Ga<sub>5</sub>Sc<sub>4</sub>Zr (P4/mmm, #123); r²SCAN; interband contribution to ε<sub>2</sub> at 0.5 eV 38; interband contribution to ε<sub>2</sub> at 0.75 eV 31; interband contribution to ε<sub>2</sub> at 1 eV 33; interband contribution to ε<sub>2</sub> at 1.25 eV 23; interband contribution to ε<sub>2</sub> at 1.5 eV 17; interband contribution to ε<sub>2</sub> at 2 eV 18
Al<sub>2</sub>Rh<sub>5</sub>Si (Pbam, #55); r²SCAN; interband contribution to ε<sub>2</sub> at 0.5 eV 58; interband contribution to ε<sub>2</sub> at 0.75 eV 52; interband contribution to ε<sub>2</sub> at 1 eV 47; interband contribution to ε<sub>2</sub> at 1.25 eV 35; interband contribution to ε<sub>2</sub> at 1.5 eV 32; interband contribution to ε<sub>2</sub> at 2 eV 28
Al<sub>2</sub>Ge<sub>4</sub>Mo<sub>3</sub> (C2, #5); r²SCAN; interband contribution to ε<sub>2</sub> at 3 eV 18; interband contribution to ε<sub>2</sub> at 5 eV 19
CuGeMg (I4/mmm, #139); r²SCAN; interband contribution to ε<sub>2</sub> at 0.5 eV 35; interband contribution to ε<sub>2</sub> at 0.75 eV 77; interband contribution to ε<sub>2</sub> at 1 eV 31; interband contribution to ε<sub>2</sub> at 1.25 eV 16; interband contribution to ε<sub>2</sub> at 1.5 eV 12; interband contribution to ε<sub>2</sub> at 2 eV 12
NiZn<sub>6</sub>Zr<sub>2</sub> (P-3m1, #164); r²SCAN; interband contribution to ε<sub>2</sub> at 3 eV 9.7; interband contribution to ε<sub>2</sub> at 5 eV 9.5
Au3Sn2Ge2 (C2/m); r²SCAN; interband contribution to ε<sub>2</sub> at 3 eV 11; interband contribution to ε<sub>2</sub> at 5 eV 4.1
AsZn (Imm2, #44); r²SCAN; interband contribution to ε<sub>2</sub> at 3 eV 7.0; interband contribution to ε<sub>2</sub> at 5 eV 11
Ba<sub>2</sub>P<sub>2</sub>Pd (C2/m, #12); r²SCAN+rVV10; interband contribution to ε<sub>2</sub> at 3 eV 7.8; interband contribution to ε<sub>2</sub> at 5 eV 6.5